When Ba2CuZn (R3m) (at 4.5 GPa) is calculated with r²SCAN, the lowest optical phonon at the zone centre (negative if imaginary) is 70.61 cm⁻¹. We ran PBEsol on CdZnSi2P4 (I-4) and found that its lowest optical phonon at the zone centre (negative if imaginary) is 78.98 cm⁻¹, its mean electronic relative permittivity is 11.07, its mean lattice thermal conductivity at 300 K is 15.29 W/(m K), its lattice thermal conductivity across the c axis at 300 K is 15.59 W/(m K), its lattice thermal conductivity along the c axis at 300 K is 14.69 W/(m K) and its mean lattice thermal conductivity at 300 K with a single isotope of each element is 15.85 W/(m K).